When the etch step (*O)3SiF + HF(g) + HF(g) → (*O)2SiF2 + *OH + HF(g) (HF breaking the Si-O back bond, with a second HF as the proton's relay) on amorphous SiO<sub>2</sub> with an areal fluorine density of 4.1 atoms/nm² (cleavage of the 1.64 Å bond of the Si initially coordinated by F at 1.56 Å and O at 1.61, 1.62 and 1.64 Å, cell area 1.45 nm²) is calculated with transition-state theory on HSE06-D3(BJ)//r2SCAN+rVV10 with a CCSD(T) cluster correction (remark: r2SCAN+rVV10 missed its lab check on barriers; one patch of a glass that a learned potential made; one site of one small amorphous model; the surface is metastable, as it has a lower form), the log10 of the rate constant in s⁻¹ for reaction from the adsorbed state at 25 °C is -5.4, the log10 of the rate constant in s⁻¹ for reaction from the adsorbed state at 250 °C is 2.0 and the log10 of the rate constant in s⁻¹ for reaction from the adsorbed state at 600 °C is 5.9.